Simulation summary

r²SCAN predicts that Ti2Ni2GeSb (space group #122) (for T = 300 K) (remark: metallic, and in good metals electrons carry most of the heat; the lattice part leaves out scattering by electrons, so may be too high) has a lattice thermal conductivity (a) of 9.8 W/(m K), a lattice thermal conductivity (b) of 9.8 W/(m K) and a lattice thermal conductivity (c) of 9.6 W/(m K).
r2SCAN+rVV10 predicts that 3R-Lu2CCl2 has a formation energy of -1.88 eV/atom.